## GaBN2 (space group P-6m2, No. 187)
r2SCAN+rVV10 results
effective mass of electrons: 0.60 mₑ

## NaBrF2 (space group R-3m, No. 166)
MS2 results
effective mass of electrons: 0.90 mₑ

## In2Ga2SSe3 (space group P3m1, No. 156), (0001) plane strained biaxially by +1%
SCAN results
effective mass of electrons: 0.14 mₑ

## InGa3Se3S (space group P3m1, No. 156), [11-20]–[0001] shear strain: +3%
PBE+D3(BJ) results
effective mass of electrons: 0.12 mₑ

## Cd2As2O7 (cadmium diarsenate) (space group C2/m, No. 12), in the unit cell of Zn2As2O7
r2SCAN meta-GGA results
effective mass of electrons: 0.33 mₑ

## Mg2CrSO8 (space group Amm2)
DFT (PBEsol) results
remark: doubtful
effective mass of electrons: 2.68 mₑ

## Zn4HfSnO8 (space group P2/m, No. 10), in the unit cell of Cd4HfSnO8
r2SCAN meta-GGA results
effective mass of electrons: 0.24 mₑ

## Cs2NaBiCl6 (caesium sodium bismuth chloride) (space group P4/mmm, No. 123), at p = 8 GPa
DFT (PBEsol) results
effective mass of electrons: 0.23 mₑ

## WMo3Se4Te4 (space group Imm2, No. 44)
DFT (PBE) results
effective mass of electrons: 0.57 mₑ

## ScGaAl2O6 (space group R3, No. 146)
PW91 results
effective mass of electrons: 0.48 mₑ

## AlNO4 (space group P6_3mc, No. 186)
DFT (PBEsol) results
effective mass of electrons: 0.74 mₑ

## Na2PtO2 (space group Immm, No. 71)
TPSS results
effective mass of electrons: 0.88 mₑ

## CaMgW2S8 (space group I-4, No. 82)
DFT (PBEsol) results
effective mass of electrons: 0.68 mₑ

## KNaMgF4 (space group I4mm, No. 107), (001) plane strained biaxially by -1.2%
DFT (PBEsol) results
effective mass of electrons: 0.57 mₑ

## MgZnW2O8 (space group P2, No. 3), +3% biaxial strain in (001), no Poisson relaxation
r2SCAN meta-GGA results
effective mass of electrons: 1.65 mₑ

## PbMg2SeTe2 (space group Imm2)
SCAN results
effective mass of electrons: 0.57 mₑ

## Ga3AlAs3Sb (space group Cm, No. 8)
DFT (PBEsol) results
effective mass of electrons: 0.04 mₑ

## Ca2ScNbO6 (space group P4/mmm, No. 123)
BLYP results
effective mass of electrons: 0.43 mₑ

## YH2F (space group P4/mmm)
DFT (PBEsol) results
effective mass of electrons: 0.77 mₑ

## MoSeTe (space group P-6m2)
r2SCAN meta-GGA results
effective mass of electrons: 0.70 mₑ

## BaMgOS (space group Cmcm, No. 63)
r2SCAN meta-GGA results
effective mass of electrons: 0.51 mₑ

## BaSr2Zr3O9 (space group P-3m1, No. 164)
DFT (PBE) results
effective mass of electrons: 0.51 mₑ

## BaPbSn2O6 (space group P4/mmm, No. 123)
r2SCAN meta-GGA results
effective mass of electrons: 0.25 mₑ

## ordered Ga0.75Al0.25P (space group Cm, No. 8), +3% biaxial strain in (001), no Poisson relaxation
MS2 results
effective mass of electrons: 0.18 mₑ

## ScYTa2O8 (space group C2, No. 5)
DFT (PBEsol) results
remark: doubtful
effective mass of electrons: 1.37 mₑ

## BaSr2Ti3O9 (space group P-3m1, No. 164), (0001) plane strained biaxially by -1%
DFT (PBE) results
effective mass of electrons: 0.58 mₑ

## Bi2S3, sheet, +1% biaxial strain in its plane
GLLB-SC results
effective mass of electrons: 0.19 mₑ

## MgGeSn2N4 (space group C2, No. 5), [001]–[010] shear strain: +1.5%
DFT (PBE) results
effective mass of electrons: 0.46 mₑ

## Ca2BiCl (space group P3m1, No. 156)
DFT-LDA results
effective mass of electrons: 0.23 mₑ

## PbF2 (lead difluoride) (space group P4_12_12, No. 92)
LAK results
effective mass of electrons: 0.69 mₑ

## MoSSe (space group P-6m2, No. 187), (0001) plane strained biaxially by -0.75%
DFT-LDA results
effective mass of electrons: 0.49 mₑ

## TiGeSiO6 (space group P2, No. 3), -2.4% strain applied along the [001] axis
DFT (PBEsol) results
effective mass of electrons: 3.00 mₑ